DFT results

We ran r2SCAN on ScMg4Ga5 [P4/mmm, #123] and found that its average QTAIM atomic volume of Sc is 12.6 Å3, its average QTAIM atomic volume of Mg is 6.5 Å3 and its average QTAIM atomic volume of Ga is 29.4 Å3.
When CeAmZr2O7 [Imma, #74] is calculated with r2SCAN+U, the average Ce Bader charge is 2.17 e, the average Am Bader charge is 2.10 e, the average Zr Bader charge is 2.68 e and the average O Bader charge is -1.38 e.
When Pd4PtCu3 [Pmma, #51] is calculated with r2SCAN, the average interband ε₂ between 800 and 2500 nm is 63.
When Sc2Nb3Ge4 [P2_1/c, #14] is calculated with r2SCAN, the dNN(Ge–Ge) is 2.57 Å, the minimum Nb–Ge interatomic distance is 2.59 Å and the minimum Sc–Ge interatomic distance is 2.75 Å.
When Pd12Pt3Al [P4/mmm, #123] is calculated with r2SCAN, the electric field gradient Vzz at Al is -0.41 ×10²¹ V/m², the EFG asymmetry (Al) is 0.00, the absolute value of eQV_zz/h at the aluminum nucleus is 1.44 MHz and the highest-frequency Al NQR line is 0.431 MHz.
When CsSbS2 [P2_1/c, #14] is calculated with r2SCAN+rVV10, the electric field gradient Vzz at Cs is 4.87 ×10²¹ V/m², the EFG asymmetry (Cs) is 0.04, the absolute value of eQV_zz/h at the cesium nucleus is 0.404 MHz, the highest-frequency Cs NQR line is 0.086 MHz, the electric field gradient Vzz at Sb is -28.4 ×10²¹ V/m² and the EFG asymmetry (Sb) is 0.64.
When monoclinic FeAsO4 [P2_1/c, #14] is calculated with r2SCAN+U, the mean atomic spin moment of iron including its induced spin density is 5 μ_B.
We ran r2SCAN+rVV10 on CuNb2Te4 [P3m1, #156] and found that its perceptual lightness L* is 72, its colour parameter a* is -2, its b* (CIELAB color) is 6 and its C* value in CIELAB color space is 6.